Computed values

| crystal | symmetry | system | functional | volume [Å³ per atom] |
|---|---|---|---|---|
| ordered Ge0.5Sn0.25Si0.25O2 | Pmmm, No. 47 | uniaxially strained by -1% along [001] | rigid-ion Morse (force field) | 9.7 |
| ordered Hg0.4Zn0.6S0.4Te0.6 | R3m, No. 160 | uniaxially strained by -1.5% along [1-100] | MACE-MPA-0 (machine-learned potential) | 28.5 |
| NaLiWO4 | I-4, No. 82 | - | r²SCAN | 16.0 |
| Sr6TaO8 | Fm-3m, No. 225 | under biaxial strain of -2% in the (001) plane | GGA-PBEsol | 16.7 |
| Ca2LaAgSe4 | Cmmm, No. 65 | - | GGA-PBEsol | 25.4 |
| TiAu4 | I4/m, No. 87 | uniaxially strained by -1.5% along [110] | HSE12 | 16.8 |
| TiCoPtAl | P4222 | - | HSE | 13.7 |
| In4GaN5 | I-4 | - | vdW-DF-C09 | 15.0 |
| Pt5Rh3 | R-3m, No. 166 | - | MACE-MPA-0 (machine-learned potential) | 15.1 |
| Cs2PdS2 | Cmc21, No. 36 | - | HSE | 30.3 |
| Cs2AgBiBr6 | Fm-3m | - | GGA-PBEsol | 35.0 |
| ordered Cd0.5Hg0.25Zn0.25S | Pm, No. 6 | - | Stillinger-Weber (force field) | 23.6 |
| ordered Sn2NTe0.5Se0.5 | P-6m2, No. 187 | - | LDA | 20.0 |
| NiPt5Zn4 | P4/mmm, No. 123 | - | r2SCAN+rVV10 | 13.8 |
| Sr3CaHg4O8 | Pm | - | GGA-PBEsol | 15.2 |
| C6H9GaF3NO | P21/c, No. 14 | - | SevenNet-l3i5+D3(BJ) (machine-learned potential) | 9.7 |